Simulation summary

BiSbTe3 (space group P2/m, No. 10), Ge_Bi, ordered alloy by HSE06 hybrid DFT → distance between Ge and its nearest neighbor Te in the -1 charge state 2.87 angstrom, off-centre displacement of the Ge atom at charge -1 0.02 angstrom